At the rev-vdW-DF2 level, cluster of 2 Co atoms on Si(111) terminated by a single H on each top Si atom (lowest form found, including any reaction with the surface) (remark: the same calculation in r2SCAN+rVV10 missed its lab check; an atom lies within the surface; the lowest form lies wholly beneath the top layer; it reacts with the surface, and a lower structure may well be missing) shows an E_b/n relative to isolated adatoms (positive = attractive) of 0.26 eV and a ΔE per atom relative to bulk metal of 1.33 eV.